* monoclinic Cu₂Sr₃BaO₆ [No. 5]: r²SCAN mean distance from Ba to its 7 nearest neighbours 2.671 Å, mean distance from Sr to its 7 nearest neighbours 2.630 Å
* Ba3CaPd2O6 [C2]: r²SCAN mean distance from Ba to its 7 nearest neighbours 2.749 Å, mean distance from Ca to its 7 nearest neighbours 2.601 Å
* triclinic Cu₂SrBaO₄ [No. 2]: PBEsol mean distance from Ba to its 7 nearest neighbours 2.703 Å